DFT results

With harmonic transition-state theory on optB88-vdW//rev-vdW-DF2, we obtain for COH* → CO* + H* on Ni(111) (remark: the same calculation in rev-vdW-DF2 missed its lab check on barriers) a log₁₀ of the forward rate constant kf (s⁻¹) at 200 °C of 4.0, a log₁₀ of the forward rate constant kf (s⁻¹) at 300 °C of 5.5, a log₁₀ of the forward rate constant kf (s⁻¹) at 400 °C of 6.6 and a common logarithm of the rate constant of the back reaction in s⁻¹ per site, at 300 °C and unit coverages of -4.1.

With harmonic transition-state theory on r2SCAN+rVV10//rev-vdW-DF2, we obtain for CH2* → CH* + H* on Pt(111) (remark: the same calculation in rev-vdW-DF2 missed its lab check on barriers) a log₁₀ of the forward rate constant kf (s⁻¹) at 200 °C of 13.0, a log₁₀ of the forward rate constant kf (s⁻¹) at 300 °C of 13.1, a log₁₀ of the forward rate constant kf (s⁻¹) at 400 °C of 13.1 and a common logarithm of the rate constant of the back reaction in s⁻¹ per site, at 300 °C and unit coverages of 5.3.

Calculations on SiH3Br* → SiH3* + Br* on the Si-terminated NbSi2(10-12) surface with harmonic transition-state theory on r2SCAN+rVV10//rev-vdW-DF2 (remark: the same calculation in rev-vdW-DF2 missed its lab check on barriers; it probably has a faster way to split) yield a log₁₀ of the forward rate constant kf (s⁻¹) at 200 °C of 11.6, a log₁₀ of the forward rate constant kf (s⁻¹) at 300 °C of 11.8, a log₁₀ of the forward rate constant kf (s⁻¹) at 400 °C of 11.9, a common logarithm of the rate constant of the back reaction in s⁻¹ per site, at 300 °C and unit coverages of 4.4 and a log10 γ at 300 °C, γ = reaction probability per gas-surface collision of 0.0.

With harmonic transition-state theory on optB88-vdW//rev-vdW-DF2, we obtain for the reaction CO2* → CO* + O* on Al/Ni-terminated NiAl(110) precovered with 4.3 CO per nm² (0.94 nm² cell) (remark: the same calculation in rev-vdW-DF2 missed its lab check on clean surfaces' barriers; the saddle is mainly another motion than the bond's breaking) a log₁₀ of the forward rate constant kf (s⁻¹) at 200 °C of 7.8, a log₁₀ of the forward rate constant kf (s⁻¹) at 300 °C of 8.7, a log₁₀ of the forward rate constant kf (s⁻¹) at 400 °C of 9.3 and a common logarithm of the rate constant of the back reaction in s⁻¹ per site, at 300 °C and unit coverages of -0.8.

With harmonic transition-state theory on RPBE//rev-vdW-DF2, we obtain for CH2N(a) → CH2(a) + N(a) on NiSi(111)-Ni/Si a log₁₀ of the forward rate constant kf (s⁻¹) at 200 °C of -2.6, a log₁₀ of the forward rate constant kf (s⁻¹) at 300 °C of 0.3, a log₁₀ of the forward rate constant kf (s⁻¹) at 400 °C of 2.3 and a common logarithm of the rate constant of the back reaction in s⁻¹ per site, at 300 °C and unit coverages of -0.4.

Calculations on CHNCH* dissociation into HCN* and CH* on the Al/Ir-terminated IrAl(110) surface with harmonic transition-state theory on RPBE//rev-vdW-DF2 yield a log₁₀ of the forward rate constant kf (s⁻¹) at 200 °C of -2.6, a log₁₀ of the forward rate constant kf (s⁻¹) at 300 °C of 0.1, a log₁₀ of the forward rate constant kf (s⁻¹) at 400 °C of 2.1 and a common logarithm of the rate constant of the back reaction in s⁻¹ per site, at 300 °C and unit coverages of 4.6.

Calculations on the reaction Al(N(CH3)2)2(iPr-amd)* → Al(N(CH3)2)2* + iPr-amd* on Al/Co-terminated CoAl(110) (iPr-amd: N,N'-diisopropylacetamidinate) with harmonic transition-state theory on rev-vdW-DF2 (remark: this method missed its lab check on barriers) yield a log₁₀ of the forward rate constant kf (s⁻¹) at 200 °C of 11.0, a log₁₀ of the forward rate constant kf (s⁻¹) at 300 °C of 11.2, a log₁₀ of the forward rate constant kf (s⁻¹) at 400 °C of 11.3, a common logarithm of the rate constant of the back reaction in s⁻¹ per site, at 300 °C and unit coverages of 6.5 and a log10 γ at 300 °C, γ = reaction probability per gas-surface collision of 0.0.

With harmonic transition-state theory on rev-vdW-DF2, we obtain for the reaction AlHBr2* → AlHBr* + Br* on Al-terminated γ-TiAl(110) (remark: this method missed its lab check on barriers) a log₁₀ of the forward rate constant kf (s⁻¹) at 200 °C of 9.2, a log₁₀ of the forward rate constant kf (s⁻¹) at 300 °C of 9.8, a log₁₀ of the forward rate constant kf (s⁻¹) at 400 °C of 10.2, a common logarithm of the rate constant of the back reaction in s⁻¹ per site, at 300 °C and unit coverages of 11.7 and a log10 γ at 300 °C, γ = reaction probability per gas-surface collision of 0.0.